Computed values

## polar orthorhombic (Pca21) ZrO2 with La on 6.25% of the cation sites and compensating vacancies on 1.56% of the O sites, on a (111) polar-phase template at 0% epitaxial strain, in its own energetically favored orientation, one Zr30La2O63 quasirandom configuration
HSE06 on r2SCAN+rVV10 geometries results
remark: not checked against measurements
highest occupied electronic level measured from that of the polar Pca2_1 film, with energies lined up at the anions: 0.00 eV
CBM relative to the polar Pca21 film's CBM, anion-aligned: 0.00 eV

## reaction Hf(N(CH3)2)(NH2)(Cp)* → Hf(HN(CH3)2)Cp(NH)* on Hf/N-terminated HfN(100)
rev-vdW-DF2 results
N-H bond length in the transition state (breaking bond): 1.26 Å
d(N–H) at the transition state for the incipient bond: 1.34 Å
absolute value of the transition-state imaginary frequency, frozen slab: 1205 1/cm
net charge on the adsorbate at the saddle point (Bader partitioning): -0.45 e
zero-point vibrational energy correction to the forward reaction barrier: -0.17 eV

## gaseous AsH2(OiPr), name: isopropoxyarsine
G0W0@ωB97X-D3(BJ)//ωB97X-D3(BJ) results
binding energy of occupied level 1, counted from the highest, with levels of like energy grouped: 10.1 eV
binding energy of occupied level 2, counted from the highest, with levels of like energy grouped: 10.3 eV
binding energy of occupied level 3, counted from the highest, with levels of like energy grouped: 11.3 eV
binding energy of occupied level 4, counted from the highest, with levels of like energy grouped: 12.6 eV
binding energy of occupied level 5, counted from the highest, with levels of like energy grouped: 13.0 eV
binding energy of occupied level 6, counted from the highest, with levels of like energy grouped: 13.7 eV

## In-Ga-O in the amorphous phase (In:Ga at. ratio 3:1), Ga atom (with a share of the trapped electrons; neighbours O at 1.85, 1.88 and 1.95 Å; nearest metal In at 2.96 Å; 3.04 Å from the defect) at interstitial H (charge -1; as a hydroxyl; nearest metals Ga at 2.3 Å, In at 2.6 Å, In at 2.8 Å, Ga at 3.0 Å and In at 3.3 Å)
r2SCAN results
remark: such values missed their lab check; a learned potential made the glass; the structure isn't a minimum in HSE06; it may ionize in a larger cell; metals trap two of the electrons, and in HSE06 such forms are almost never as stable as charge +1; includes a lasting rearrangement of the glass
⁷¹Ga quadrupole coupling C_Q (eQV_zz/h): 15.1 MHz
quadrupolar asymmetry parameter ηQ: 0.65

## (-111) twin boundary in monoclinic HfO2 with Si substituted on a Hf site, q = 0, 1 solute atom per 1.32 nm²
HSE06 results
remark: not checked against measurements
Δ(2γ_int) per solute atom in the Rice-Wang model, solute at its most stable site on either fracture surface (negative = embrittling): 0.08 eV

## zinc-blende GaP in F-43m, V_Ga, spin-polarized, total moment 2 μB at charge state -1 and 1 μB at charge state -2
r2SCAN results
remark: such values missed their lab check
structural relaxation energy of the q = -1 state from the atomic positions of the q = -2 state: 0.14 eV
Huang–Rhys factor on the q = -1 potential energy surface, starting from the q = -2 structure: 8.8
1D effective phonon energy ħΩ, charge -1, -1/-2 CCD: 14 meV
structural relaxation energy of the q = -2 state from the atomic positions of the q = -1 state: 0.15 eV
Huang–Rhys factor on the q = -2 potential energy surface, starting from the q = -1 structure: 8.5
1D effective phonon energy ħΩ, charge -2, -1/-2 CCD: 16 meV

## α-quartz SiO2, Te_O, spin-1/2 center with charge +1 and roughly C1 symmetry
HSE06 results
total oxygen spin population: 0.22 electrons
total silicon spin population: 0.01 electrons
total tellurium spin population: 0.77 electrons

## (0001) face of beta-Si3N4 carrying 6.0 NH2 sites and 6.0 NH sites per nm², band of the scissor of NH2 bonded to Hf and Si (2 modes per cell) at the reacting site after the step N-H* + N-HfCl3* → (N)2HfCl2* + HCl (earlier: HfCl4 binds at N-H and loses Cl as HCl), 1.5 nm² supercell
r2SCAN+rVV10 results
remark: such values missed their lab check in r2SCAN+rVV10; the product may have lower forms
harmonic frequency ω of the band's lowest-frequency mode: 1555 1/cm
harmonic wavenumber of the highest mode in the band: 1574 1/cm

## Al-P hydrolysis step in acidic wet etching of AlP (modeled by the Al(OH)2(H2O)-PH2 cluster) with aqueous H3O⁺, 3 extra explicit H2O, [etchant] = 1 M, hydrolysis pathway
LC-ωPBE-D3(BJ)/SMD//B3LYP-D4 results
remark: this method missed its lab check; in ωB97M-V/SMD it lies below a neighboring minimum, so is no barrier from that side; includes the metal's uptake of water; the metal may hold too few waters
Gibbs free energy of TS2 (Al–P bond cleavage) relative to the separated reactants at 25 °C: -61.9 kJ mol⁻¹

## adsorbate-free Ge(100) with buckled Ge-Ge dimers in a p(2×2) arrangement, N atom (in C2H6N; bonded to 2 C, and to Ge of the surface) of the adsorbed product of the step Ti(NMe2)4 → Ti(NMe2)3* + NMe2*, adsorption density 0.78 nm⁻²
HSE06 ΔSCF on r2SCAN+rVV10 geometries results
remark: its lab check passed, but had no case like this; the product may have lower forms
BE(N 1s) relative to E_vac of the surface prior to adsorption (single-line experimental calibration): 402.55 eV

## Ge solute atom at the [1-10]-axis Σ11 symmetric tilt CSL boundary on the (113) plane of fcc Rh, 1 solute atom per 0.84 nm²
r2SCAN results
remark: only its sign was checked against measurements
Δ(2γ_int) per solute atom in the Rice-Wang model, solute at its most stable site on either fracture surface (negative = embrittling): -1.09 eV
change in work of separation per unit area (solute at its most stable site on either fracture surface): -0.21 J/m2

## a-In–Ga–Zn–O with cation ratio In:Ga:Zn = 4:1:1, O atom (bonded to 2 Ga and 1 Zn at 1.85 to 1.98 Å), undefected host, quenched structure no. 5
r2SCAN results
remark: such values missed their lab check; a learned potential made the glass
¹⁷O quadrupolar coupling constant C_Q: 5.77 MHz
quadrupolar asymmetry parameter ηQ: 0.05

## quartz-type GeO2, Al_Ge–N_O center, most stable configuration of each charge state
r2SCAN results
remark: its two charges lie on unlike sites or axes; not checked against measurements
trap level Et − Ev (+1/0): 1.20 eV

## hydroxyl-terminated hexagonal La2O3(0001) with a surface OH density of 10.0 nm⁻², band of the O-H stretch of weakly hydrogen-bonded OH bonded to two La (mixed with the O-H stretch of OH bonded to three La; one mode per cell), 1.2 nm² supercell
r2SCAN+rVV10 results
remark: not checked against measurements; one of several forms of this termination
infrared intensity per cell for polarization perpendicular to the surface: 1.4 km/mol

## product complex of the gas-phase reaction Al(CH3CH(CH3)O)(CH3)2 + SiCl(OSiH3)3 → Al(CH3CH(CH3)O)(CH3)Cl + Si(CH3)(OSiH3)3, singlet; second reactant: a molecular model of a chloride; surface modeled: silica
ωB97X-D3(BJ) results
Si–C distance (bond formed in the reaction): 1.84 Å
Si-C Mayer bond order (bond formed by the reaction): 1.23

## Al(CH3)3···HOSiH2OSiH2OH reactant complex on the gas-phase pathway to Al(OSiH2OSiH2OH)(CH3)2 + CH4, singlet; path: direct proton transfer from the second OH; second reactant: a molecular model of a pair of neighbouring silanols; surface modeled: silica
ωB97X-D3(BJ) results
r_Al–C (bond cleaved in the reaction): 1.99 Å
Mayer bond order of the Al–C bond broken in the reaction: 0.99
r_H–O (bond cleaved in the reaction): 0.97 Å
Al–O distance (bond formed in the reaction): 2.02 Å
Al-O Mayer bond order (bond formed by the reaction): 0.42
H–C distance (bond formed in the reaction): 2.29 Å